Simulation summary

| Formula | Symmetry | Case | Method | Remark | Result |
|---|---|---|---|---|---|
| Zr2NbC2N | P-3m1 | (10-10) surface, 8.4 Å film | AM05 | - | density of states N(E) averaged over approximately EF ± 0.2 eV 0.418 states/eV per atom |
| InBP2 | R3m | - | PBE+D3(BJ) | - | density of states N(E) averaged over approximately EF ± 0.2 eV 0.088 states/eV per atom |
| NbWC | P3m1 | (11-20) surface, 6.2 Å film | DFT-LDA | - | density of states N(E) averaged over approximately EF ± 0.2 eV 0.833 states/eV per atom |
| RuCuAl4 | I422 | (100) surface plane, thickness t = 5.9 Å | r2SCAN+SOC | - | density of states N(E) averaged over approximately EF ± 0.2 eV 0.598 states/eV per atom |
| ordered Hf0.5Zr0.5N | P4/mmm | (110) surface plane, thickness t = 9.0 Å | optB88-vdW | - | density of states N(E) averaged over approximately EF ± 0.2 eV 0.420 states/eV per atom |
| MgPb | Pmma | (100) surface plane, thickness t = 13.3 Å | DFT (PBEsol) | doubtful | density of states N(E) averaged over approximately EF ± 0.2 eV 0.413 states/eV per atom |
| PdNi2 | P-3m1 | (11-20) surface plane, thickness t = 5.2 Å | DFT (PBEsol) | - | density of states N(E) averaged over approximately EF ± 0.2 eV 1.875 states/eV per atom; spin polarisation in the vicinity of the Fermi level -83.48 %; highest spin magnetic moment among all atomic sites 0.892 Bohr magnetons |
| CaMg | Cmmm | (100) surface plane, thickness t = 3.9 Å | PBE+D3 | - | density of states N(E) averaged over approximately EF ± 0.2 eV 0.916 states/eV per atom |
| RuCoNi | P3m1 | (11-20) surface plane, thickness t = 6.4 Å | r2SCAN meta-GGA | - | density of states N(E) averaged over approximately EF ± 0.2 eV 1.138 states/eV per atom; spin polarisation in the vicinity of the Fermi level -26.99 %; highest spin magnetic moment among all atomic sites 2.051 Bohr magnetons |
| orthorhombic molybdenum digermanide | - | (001) surface plane, thickness t = 8.5 Å | DFT (PBEsol) | - | density of states N(E) averaged over approximately EF ± 0.2 eV 0.491 states/eV per atom |
| Ca2In | Pnma | (010) surface plane, thickness t = 5.3 Å | DFT (PBEsol) | doubtful | density of states N(E) averaged over approximately EF ± 0.2 eV 0.728 states/eV per atom |
| Ni2InSn | Fm-3m | (110) surface plane, thickness t = 9.0 Å | vdW-DF-C09 | - | density of states N(E) averaged over approximately EF ± 0.2 eV 0.568 states/eV per atom |
| Hf5NbN6 | C2/m | (100) surface, 14.2 Å film | DFT-LDA | - | density of states N(E) averaged over approximately EF ± 0.2 eV 0.478 states/eV per atom |
| NaCl-type hafnium carbide | - | (001) surface plane, thickness t = 4.6 Å | DFT (PBEsol) | doubtful | density of states N(E) averaged over approximately EF ± 0.2 eV 0.123 states/eV per atom |
| YFe2B2 | I4/mmm | (100) surface plane, thickness t = 7.2 Å | vdW-DF-cx | - | density of states N(E) averaged over approximately EF ± 0.2 eV 0.655 states/eV per atom; spin polarisation in the vicinity of the Fermi level -30.45 %; highest spin magnetic moment among all atomic sites 1.470 Bohr magnetons |
| iron monoboride | Cmcm | (001) surface plane, thickness t = 4.4 Å | DFT (PBEsol) | - | density of states N(E) averaged over approximately EF ± 0.2 eV 0.864 states/eV per atom; spin polarisation in the vicinity of the Fermi level -50.90 %; highest spin magnetic moment among all atomic sites 1.655 Bohr magnetons |
| W3Mn | R-3m | - | DFT-LDA | - | density of states N(E) averaged over approximately EF ± 0.2 eV 0.806 states/eV per atom; Fermi velocity averaged over the Fermi surface 4.675 10⁵ m/s; spin polarisation in the vicinity of the Fermi level 30.66 %; highest spin magnetic moment among all atomic sites 1.260 Bohr magnetons |
| MgZrRuIn | P4mm | (110) surface plane, thickness t = 9.3 Å | DFT (PBEsol) | - | density of states N(E) averaged over approximately EF ± 0.2 eV 0.720 states/eV per atom |
| Co3Cu3Al2 | R-3m | (10-10) surface plane, thickness t = 4.7 Å | DFT (PBEsol) | - | density of states N(E) averaged over approximately EF ± 0.2 eV 0.800 states/eV per atom; spin polarisation in the vicinity of the Fermi level -46.18 %; highest spin magnetic moment among all atomic sites 1.399 Bohr magnetons |
| Hf2Ta3C5 | I4/mmm | (110) surface plane, thickness t = 6.8 Å | DFT (PBE) | - | density of states N(E) averaged over approximately EF ± 0.2 eV 0.238 states/eV per atom |
| Sn2Pb3Si3 | P3m1 | (11-20) surface plane, thickness t = 4.4 Å | DFT (PBEsol) | doubtful | density of states N(E) averaged over approximately EF ± 0.2 eV 0.345 states/eV per atom |
| AuSn2Sb2 | C2/c | (001) surface plane, thickness t = 6.5 Å | DFT (PBEsol) | - | density of states N(E) averaged over approximately EF ± 0.2 eV 0.358 states/eV per atom |
| HfWN2 | P-6m2 | - | DFT (PBE) | - | density of states N(E) averaged over approximately EF ± 0.2 eV 0.413 states/eV per atom; Fermi velocity averaged over the Fermi surface 6.005 10⁵ m/s |
| ZrNbCN | P3m1 | (11-20) surface plane, thickness t = 7.8 Å | DFT (PBEsol) | - | density of states N(E) averaged over approximately EF ± 0.2 eV 0.557 states/eV per atom |